First-principles data

Compound	Space group	System	Theory	Result
Hf6GeAs2	P-62m	P-62m order with 42% unlike pairs	MVS	density of states within about 0.4 eV of the Fermi level 0.373 states/eV per atom
BaYAlO4	I4mm, tetragonal	-	SCAN+rVV10	volume 13 Å³/atom
Ca2Au5Al2	P4/mmm	-	PET-OMAD-S (machine-learned potential)	bulk modulus 81 GPa
FrK2AgAu2As2	C2/m, monoclinic	-	DFT-HSE06	calculated smallest direct gap 1.509 eV; median energy of the optical transitions 4.071 eV